Task: estimate the r²SCAN+SOC result for a gold atom occupying a palladium lattice site (AuPd) in Ta3Pd2 (I4/mmm) (dopant: Au, 25%).
Answer: density of states within about 0.4 eV of the Fermi level 0.679 states/eV per atom

Q: What does DFT (PBEsol) give for a germanium atom occupying a silicon lattice site (GeSi) (8-fold site) in Ru5Si3 (Pbam) (on 1 of 12 sublattice sites)?
A: The density of states within about 0.4 eV of the Fermi level is 0.789 states/eV per atom.

Task: estimate the HSE06+SOC result for an indium atom occupying a tungsten lattice site (InW) in a sheet of WMoSSe3 (on 1 of 6 sublattice sites) (remark: doubtful).
Answer: calculated widest gap near the Fermi level 0.871 eV, calculated gap between filled and empty levels 0.871 eV and net spin moment of the cell 0.992 μB

Q: What does rev-vdW-DF2 give for a (010)-oriented surface of Sr8RhAu2 (C2/m) (9.6 Å thick)?
A: The density of states within about 0.2 eV of the Fermi level is 0.601 states/eV per atom.

Task: estimate the TASK result for a (001)-oriented surface of BaCdS2 (Pnma) (13.8 Å thick).
Answer: calculated band gap 3.36 eV

Q: What does DD-RSH-CAM give for a neutral missing lead atom (VPb) (next to 1 As and 5 I) in Pb4AsI5 (P-1) (30 atoms per supercell)?
A: The calculated widest gap near the Fermi level is 1.034 eV and the largest spin moment on one atom is 0.000 μB.

Task: estimate the BLYP result for a tellurium atom occupying a bromine lattice site (TeBr) in a sheet of Sc2O2ClBr (on 1 of 4 sublattice sites).
Answer: net spin moment of the cell 1 μB and largest spin moment on one atom 0.433 μB

Task: estimate the PET-OMAD-S (machine-learned potential) result for Ga3AlP3As (Pm).
Answer: bulk modulus 75 GPa

Q: What does DFT (PBEsol) give for Ni6PtGe4 (P3m1)?
A: The density of states within about 0.4 eV of the Fermi level is 0.588 states/eV per atom.

Task: estimate the WC result for Ca4SnGeTe6 (C2/m) (remark: doubtful: it includes the strain energy of another functional's geometry).
Answer: formation energy -1.13 eV/atom

Q: What does DFT (PBEsol) give for a (11-20)-oriented surface of CsAuF6 (R-3) (11.9 Å thick)?
A: The surface energy is 0.07 J/m2.

Q: What does r²SCAN+rVV10 give for a (110)-oriented surface of Fr2NiCl6 (Fm-3m) (10.9 Å thick)?
A: The surface energy is 0.22 J/m2.

Task: estimate the r²SCAN+rVV10 result for InAlSe2 (C2/c).
Answer: volume 26.2 Å³/atom

Q: What does r2SCAN meta-GGA give for a (010)-oriented surface of AuAg4Sn (Amm2) (9.2 Å thick)?
A: The density of states within about 0.2 eV of the Fermi level is 0.288 states/eV per atom.

Q: What does r2SCAN meta-GGA give for neutral interstitial germanium (Ge(i)) in GeSi7 (P2/c) (32 atoms per supercell)?
A: The largest shift of a host atom is 1.426 Å.

Q: What does r2SCAN meta-GGA give for Ir2Pd3 (R-3m)?
A: The calculated band gap is 0.00 eV.

Q: What does DFT (PBEsol) give for a neutral missing zirconium atom (VZr) in Mg3ZrIr4 (Im-3m) (32 atoms per supercell) (remark: doubtful: the average over energy may be far from the value at the Fermi level itself, and can even change the other way)?
A: The density of states within about 0.4 eV of the Fermi level is 0.639 states/eV per atom.

Q: What does DFT (PBEsol) give for a (110)-oriented surface of CoNi2Cu (P4/mmm) (7.0 Å thick)?
A: The surface energy is 2.55 J/m2.

Task: estimate the MACE-MPA-0 (machine-learned potential) result for Ti3NbAl8 (Cm).
Answer: shear modulus (Hill average) 77.78 GPa, Young's modulus (Hill average) 195.0 GPa, highest zone-centre vibration of the computed cell 380.5 cm⁻¹, energy of mixing from TiAl2 and NbAl2 in the Cmmm structure -7.872 meV/atom, Poisson's ratio (Hill average) 0.254 and longitudinal speed of sound in a polycrystal 7.722 km/s

Task: estimate the r2SCAN meta-GGA result for neutral interstitial indium (In(i)) in Ag5ZnIn (P4/mmm) (28-atom supercell, referenced to the pure elements) (remark: doubtful: a reported test of magnetic order or of stability may not show what is said of it).
Answer: formation energy -0.65 eV

Q: What does DFT-LDA give for Mg4Ag5Bi (P4/mmm)?
A: The density of states within about 0.2 eV of the Fermi level is 0.334 states/eV per atom.

Q: What does HSEsol give for the (010) surface of ScAgTe2O8 (Cmmm) (7.1 Å film)?
A: The ionization energy is 6.75 eV.

Task: estimate the r²SCAN+SOC result for a (100)-oriented surface of Zr4TiIn3 (I4/mmm) (10.8 Å thick).
Answer: density of states within about 0.2 eV of the Fermi level 0.944 states/eV per atom

Task: estimate the PBEsol+SOC result for a (110)-oriented surface of Mn2PtPd (Pmmm) (4.4 Å thick) (remark: not the ground state).
Answer: work function 4.57 eV